crystal; system; functional; remark; result
free pair of neutral neon and palladium atoms; pair energy minus the sum of the isolated-atom energies, lowest state found; scalar-relativistic ωB97M-V; not checked against measurements; "interaction energy at a separation of 1.8 Å 1.906 eV; interaction energy at a separation of 2 Å 0.800 eV; interaction energy at a separation of 2.2 Å 0.340 eV; interaction energy at a separation of 2.4 Å 0.141 eV; interaction energy at a separation of 2.6 Å 0.053 eV"
zinc blende AlN with Cr on 8.33% of the cation sites; stress-free, one quasi-random Al44Cr4N48 cell; HSE06 on r2SCAN+rVV10 geometries; not checked against measurements; "valence band offset relative to the wurtzite phase (anion-aligned) 0.39 eV; CBO with respect to the wurtzite phase (anion-aligned, positive if higher than in wurtzite) -0.44 eV"